- tetragonal MoRh₈ (space group #139), (001) biaxial strain, ε = -1%: MS-B86bl average DOS within approximately ±0.2 eV of the Fermi level 0.932 states/eV per atom
- tetragonal PdNiGe₂ (space group #99): GGA-PBEsol average DOS within approximately ±0.2 eV of the Fermi level 0.305 states/eV per atom, average Fermi velocity 6.275 10⁵ m/s
- Ag2Fe3Ge (space group R-3m): GGA-PBEsol (remark: not the ground state) average DOS within approximately ±0.2 eV of the Fermi level 0.962 states/eV per atom, spin polarization near the Fermi level -50.80 %, max. atomic spin moment m_s 2.304 μB, MCA energy (positive for easy-axis anisotropy) -0.175 meV per atom, magnetocrystalline anisotropy energy density (positive for an easy axis) -2.056 MJ/m³, m_L (most magnetic element) 0.044 μB
- rhombohedral Mg₃Pt₂In₂ (space group #166): GGA-PBEsol average DOS within approximately ±0.2 eV of the Fermi level 0.289 states/eV per atom, Voigt–Reuss–Hill shear modulus 27.17 GPa, Young's modulus (Voigt–Reuss–Hill average) 74.46 GPa, C11 163.6 GPa, C12 127.7 GPa, C13 38.62 GPa